Calculated properties

cubic Rb4SnS4 (P-43m), in the Cs4SnS4 lattice; rSCAN; calculated energy gap 2.1 eV
GaSc2BN4 (P3m1); GGA-PBEsol; density ρ 4.058 g/cm^3; avg. NN distance rNN 1.835 Å; a-axis lattice constant 3.252 Å; cell length c 10.12 Å; ⟨dNN⟩ (Sc site, 4-fold coordination) 2.035 Å
PbSi3 (P2/m); CHGNet 0.3.0 (machine-learned potential) (remark: doubtful: it relaxed to a cell whose proportions differ from the given one's by over 8%); mean atomic volume 25 A^3/atom
orthorhombic Au3NiSn4 (Pmma); MS2; DOS within ~0.4 eV of EF 0.362 states/eV per atom
HfTi2NbN4 (P2/m), +1.5% shear strain between [100] and [010]; GGA-PBE; DOS within ~0.2 eV of EF 0.436 states/eV per atom; elastic strain energy 1.194 meV/atom; shear stress σs 2.467 GPa
hexagonal Co2PAs (P-6m2); PET-OMat-S (machine-learned potential); elastic tensor component C44 94.02 GPa; Poisson's ratio (Hill) 0.338; polycrystalline P-wave velocity 6.085 km s⁻¹; transverse sound velocity vt of the polycrystalline aggregate 3.013 km s⁻¹; θD from the mean sound velocity 429.0 K
Ca2ZrTiO6 (P4/mmm); GGA-PBE (remark: doubtful); electron effective mass m* 0.69 m_0
WMoTe4, sheet; GGA-PBEsol; DOS within ~0.2 eV of EF 0.194 states/eV per atom